DFT results

At the HSE level, InB3N4 (Amm2) (+0.75% equibiaxial strain in (010)) (remark: doubtful: two programs disagree under PBEsol) shows a mean electron effective mass of 0.80 electron masses.
According to HSE, BeAs2 (C2/c) (biaxially strained by +1.6% in the (001) plane, cell otherwise fixed) has a mean electron effective mass of 0.21 electron masses.
At the HSE06+D3 level, TiZr2S5Se (Cm) (remark: doubtful) shows a mean electron effective mass of 0.65 electron masses.
According to HLE17, CsKIn2F6 (R3) (+2.4% biaxial strain in the (10-10) plane) (remark: doubtful) has a mean electron effective mass of 0.82 electron masses.
According to optPBE-vdW, K3AsP2 (C2/c) (uniaxial [100] strain of +0.8%) has a mean electron effective mass of 1.67 electron masses.
At the r2SCAN+D4 level, CuAsO4 (C2/m) (remark: doubtful) shows a mean electron effective mass of 5.09 electron masses.
According to rVV10, C12H28NiP2Se4 (P21/c) (pressurized to 1.5 GPa) has a mean electron effective mass of 2.18 electron masses.
According to r²SCAN, LaAgTiO4 (P4/nmm) (at 3 GPa) has a mean electron effective mass of 0.70 electron masses.
According to WC, BaSrSTe (R3m) has a mean electron effective mass of 0.38 electron masses.
At the r²SCAN level, Zn4O3S (I-42m) (uniaxial [110] strain of -0.8%) shows a mean electron effective mass of 0.18 electron masses.
At the SCAN level, Sr4Zr3O10 (I4/mmm) (uniaxial [100] strain of +3%) shows a mean electron effective mass of 0.55 electron masses.
According to r2SCAN+D4, F (R-3m) (pressurized to 2 GPa) has a mean electron effective mass of 1.51 electron masses.
According to LAK, C7H8N4Te (P21) (biaxially strained by -3% in the (010) plane, cell otherwise fixed) (remark: doubtful) has a mean electron effective mass of 4.44 electron masses.
According to mTASK, Li2BeSi (F-43m) has a mean electron effective mass of 0.43 electron masses.
According to r2SCAN+rVV10, GaBN2 (Pmma) has a mean electron effective mass of 0.48 electron masses.
At the PBEsol+D3(BJ) level, C32H22O2 (P21/c) (remark: doubtful) shows a mean electron effective mass of 2.20 electron masses.
At the DFT-LDA level, BaSrTl4Se4 (P2/m) shows a mean electron effective mass of 0.41 electron masses.
At the r²SCAN level, Tl2CdSiS4 (I-42m) (same cell size and shape as Tl2CdGeS4) shows a mean electron effective mass of 0.41 electron masses.
At the HSE level, Na2SeS (P63mc) (+1.6% equibiaxial strain in (10-10)) shows a mean electron effective mass of 0.42 electron masses.
At the MVS level, Ca2Ta2O7 (Fd-3m) (-1% uniaxial strain along [110]) shows a mean electron effective mass of 0.72 electron masses.
At the mBEEF level, MgIn2O4 (Cmce) shows a mean electron effective mass of 0.23 electron masses.
At the r2SCAN+D3(BJ) level, TeO2 (C2/c) ([100], [010] shear strain component = +4.5%) shows a mean electron effective mass of 0.47 electron masses.
At the r2SCAN+D3(BJ) level, Sn2CdO3 (Pmn21) shows a mean electron effective mass of 0.36 electron masses.
At the TASK level, LiCaBN2 (I-4m2) shows a mean electron effective mass of 0.59 electron masses.